Formula	Case	Functional	Remark	Initial-state O 1s core-level shift (CLS) from the mean O binding energy in the defect-free film [eV]	O 1s binding energy shift in the initial-state approximation, relative to the same atom without the defect [eV]
a-In–Ga–Zn–O with cation ratio In:Ga:Zn = 2:3:1	O atom (bonded to 1 In and 2 Ga; 3.88 Å from the defect) at an O vacancy with one H 2.6 Å away (charge -1; as H on metal; the missing O was bonded to 3 In; the metals nearest to the vacant site are In at 1.5 Å, In at 2.0 Å, In at 2.3 Å, Ga at 3.1 Å and Zn at 3.2 Å)	r2SCAN meta-GGA	not checked against measurements; a learned potential made the glass; metals trap two of the electrons, and in HSE06 such forms are almost never as stable as charge +1; without the cell's charged background, about 0.2 eV higher per unit of positive charge; with the core hole its sign may differ	0.11	-0.14
amorphous Ga-Zn oxide (Ga:Zn = 1:5)	O atom (bonded to 4 Zn; 2.89 Å from the defect) at an O vacancy (charge +2; the missing O was bonded to 2 Ga and 1 Zn; nearest metals Ga at 2.1 Å, Zn at 2.6 Å, Zn at 3.0 Å, Ga at 3.3 Å and Zn at 3.4 Å)	r2SCAN meta-GGA	not checked against measurements; a learned potential made the glass; without the cell's charged background, about 0.2 eV higher per unit of positive charge; with the core hole its sign may differ	0.43	0.46
In-Ga-O in the amorphous phase (In:Ga at. ratio 1:2)	O atom (neighbours Ga at 1.85 Å (which has 4 O), Ga at 1.90 Å (5 O), In at 2.11 Å (5 O); 2.6 Å from the defect) at an O vacancy (charge +2; the missing O was bonded to 3 Ga; nearest metals Ga at 1.8 Å, Ga at 2.1 Å, Ga at 2.8 Å, In at 3.1 Å and Ga at 3.5 Å)	r2SCAN meta-GGA	not checked against measurements; a learned potential made the glass; without the cell's charged background, about 0.2 eV higher per unit of positive charge; with the core hole its sign may differ	0.33	0.54
a-In–Ga–Zn–O with cation ratio In:Ga:Zn = 2:1:3	O atom (bonded to 1 In and 2 Zn; 4.00 Å from the defect) at an O vacancy with one H 3.6 Å away (charge -1; as H on metal; the missing O was bonded to 1 In, 2 Ga and 1 Zn; the metals nearest to the vacant site are Ga at 1.3 Å, In at 1.7 Å, Zn at 2.7 Å, Ga at 3.1 Å and Zn at 3.3 Å)	r2SCAN meta-GGA	not checked against measurements; a learned potential made the glass; metals trap two of the electrons, and in HSE06 such forms are almost never as stable as charge +1; without the cell's charged background, about 0.2 eV higher per unit of positive charge; with the core hole its sign may differ	-0.13	-0.04